Q: What does r²SCAN give for the (0001) Y$_6$MoO$_{12}$ surface in R$\bar{3}$ (outermost layer 3 O, subsurface 3 O and 3 Y)?
A: The E$_{SS}$ − E$_V$ (filled surface states) is 0.18 eV and the direction-averaged surface stress (tensile positive) is 1.8 N/m.

Q: What does r²SCAN give for the (110) VMnFeSi surface in F$\bar{4}$3m (outermost layer VMnFeSi, subsurface VMnFeSi)?
A: The E$_{surf}$ is 3.2 J/m2.